Computed values

At the HSE06 ΔSCF on r2SCAN+rVV10 geometries level, a Hf atom (in Br2HHfO; bonded to O and 2 Br, and to 3 O of the surface) of the adsorbed product of the step O-HfBr3* + H2O → O-HfBr2(OH)* + HBr (earlier: HfBr4 binds at O-H and loses Br as HBr) on HfO2(-111) (monoclinic, hydroxylated, 2.3 terminal OH nm⁻² + 2.3 bridging OH nm⁻²) (coverage = 0.76/nm2) (remark: not checked against measurements; the product may have lower forms; less sure for a transition metal in a compound) shows a ΔBE(Hf 4f7/2) vs. gas-phase HfBr4 (reference Hf bonded to 4 Br) of -2.07 eV.